First-principles data

compound, case, functional, remark, energy of the atom in the sixth layer relative to the ninth layer [eV]
Br-terminated Si(001)-(2×1), "neutral Pb atom on Si's site, 2.36 nm² supercell", ωB97M-V//r²SCAN+rVV10, r2SCAN+rVV10 missed its lab check, -0.01